## Ti9In2GaN3 (P-3m1)
PBEsol results
average volume per atom: 14.0 Å3/atom

## Ru4AuAl5 (P4/mmm)
PBEsol results
average volume per atom: 13.7 Å3/atom